Task: estimate the r2SCAN meta-GGA result for interstitial H in amorphous InGaZnO4 (cooling rate of 270 × 10¹² K/s) (charge -1, H coordinated by Zn at 1.80 Å and In at 1.83 Å, nearest-neighbour O of H at 2.79 Å) (remark: a learned potential made the glass; this method's wavenumbers just missed their lab check).
Answer: harmonic ν_max of H 1533 1/cm and H Bader charge -0.43 e